DFT results

| crystal | space group | theory | Sn 5s-band center vs. EF (occupied states) [eV] | Sn 5p PDOS per atom integrated over occupied states | Te 5s PDOS per atom integrated over occupied states | Te 5s-band center vs. EF (occupied states) [eV] | Te 5p PDOS per atom integrated over occupied states | Te 5p-band center vs. EF (occupied states) [eV] |
|---|---|---|---|---|---|---|---|---|
| orthorhombic RbGaSnTe3 | Cmcm, No. 63 | r²SCAN+rVV10 | -5.96 | 1.9 | 1.7 | -11.31 | 4.5 | -2.74 |